Calculated properties

According to ωB97M-V/C-PCM//B3LYP-D4 with no outer waters and a literature proton hydration energy, the reaction [Ce(OH)3(H2O)4]⁺ ⇌ [Ce(OH)4(H2O)2] + H2O + H⁺ in aqueous solution (remark: the same calculation in ωB97M-V/SMD missed its lab check) has a dissociation constant (pKa, 25 °C) of 3.5.
According to r2SCAN+rVV10, a C atom (bonded to 3 H and N; one of 10 alike) of gaseous pentakis(dimethylamido)tantalum (Ta(NMe2)5) (isolated molecule) has a shortest C–H bond length of 1.09 Å, a largest bonded C–H distance of 1.10 Å and a d_C-N of 1.44 Å.
At the transition-state theory on r2SCAN+rVV10 level, the reaction Ru(tmm)(CO)3 → Ru(tmm)(CO)2* + CO* (Ru(tmm)(CO)3 = tricarbonyl(trimethylenemethane)ruthenium) at a full inhibitor layer of butylphosphonic acid (bound by BuPO3H2 → PC4H10O3* + ½ H2; 5.4 per nm²) on clean copper (111) surface (1.48 nm² cell, gas at 10 Pa) (remark: not checked against measurements; a higher saddle may lie on the way; a surface atom is drawn up, over an unknown barrier; an unconfirmed saddle; the inhibitors move aside, over an unknown barrier; with estimated vibrations) shows a lg(A/s⁻¹) for the forward reaction of the adsorbed reactant, T = 250 °C of 13.0 and a decadic logarithm of the rate coefficient in s⁻¹ for reaction out of the adsorbed state at 250 °C of -18.4.
At the HSE06 ΔSCF on r2SCAN geometries level, a N-for-O substitution in sapphire (Al2O3) (charge +3, atom: N with 2 O at 1.49 to 1.51 Å and 3 Al at 2.09 to 2.27 Å, part of the defect) (remark: such values missed their lab check) shows a N 1s XPS chemical shift vs. N on the O site (q = -1) of 9.03 eV.
According to HSE06 on r2SCAN geometries, an extra In atom in amorphous Ta2O5 (charge +3, Fermi level at mid-gap, mean over cells' lowest sites) (remark: not checked against measurements; a learned potential made the glass) has a dissolution energy with respect to a free In atom of -4.15 eV.
At the PBEsol level, Sn migration by the vacancy mechanism in wurtzite AlN (P63mc) (path: the lowest for long-range travel within one plane, on Al's site, paired with a vacancy of Al, charge -2) (remark: a rival form or path lies close; not checked against measurements) shows a pressure derivative of the migration barrier, dE_m/dP of -0.3 Å³, a strain derivative of the migration barrier for biaxial strain in the (001) plane (tensile positive) of 20 meV/%, a lower limit over orientations of the slope of hopping barrier versus tensile strain, uniaxial loading along [100] of -25 meV/% and a maximum strain derivative of the migration barrier over orientations, uniaxial stress along [100] (tensile strain positive) of 28 meV/%.
According to LDA on r2SCAN+rVV10 geometries, an isolated slab with 8 metal-atom layers built from bulk P42/nmc HfO2 in the (112) orientation (indexed on a 3.6 × 3.6 × 5.2 Å cell, in-plane lattice relaxed, with areas as cut, bare) (remark: not checked against measurements; the film left that phase as it relaxed, and what it became depends on the search) has a surface excess energy per unit area relative to the parent crystal, averaged over both sides of 1.405 J/m2, an E − E(bulk monoclinic P21/c) of 513.1 meV per cation and an abs(E_vac(top face) − E_vac(bottom face)) of 0.01 eV.
According to r2SCAN on r2SCAN+rVV10 geometries, a surface Co atom (bonded to 7 Si, and to C of the adsorbate; 0.6 Å below the adsorbate-free surface's top heavy atom) beside intact adsorbed COS on bare CoSi2(111), ending in a Si-Co-Si trilayer (coverage 0.91 per nm²) (remark: at best metastable, as a reacted form is lower) has a ground-state Bader charge of Co of -0.91 e and a Co Bader charge (core-hole state, incl. hole charge) of -0.68 e.